First-principles data

Task: estimate the PET-OMat-S+D3(BJ) (machine-learned potential) result for LiSr₂AuO₄ (space group P4/mmm) (remark: without LO-TO splitting).
Answer: highest Γ-point phonon frequency 604 cm^-1

Q: What does DD-r²SCANH+SOC give for HgGa₄P₄Se (space group R3m) (-0.75% equibiaxial strain in (0001))?
A: The calculated VBM–CBM gap is 1.63 eV.

Q: What does DFT (PBEsol) give for PtSe (space group P4₂/mmc)?
A: The bulk modulus B is 120 GPa.

Q: What does rVV10 give for AlBiSe (space group P21/m) (+2.4% uniaxial strain along [010])?
A: The calculated min. direct gap is 0.636 eV.